Calculated properties

We ran PBEsol ΔSCF on r2SCAN+rVV10 geometries on a surface Mo atom (bonded to H, O and 10 Mo, and to S of the adsorbate; 1.1 Å below the adsorbate-free surface's top heavy atom) beside reacted MeSH (split into CH3S (on Mo) and H (on Mo)) on Mo(110), with half a layer of O in threefold hollows (2×1) (coverage 0.89 per nm²) (remark: its lab check passed, but had no case like this; other products may be lower) and found that its Mo 3d5/2 BE (vs. E_F, one-point calibration to experiment) is 228.13 eV and its molybdenum 3d5/2 core-electron binding energy shift (ΔCEBE) from the same level in the substrate is 0.23 eV.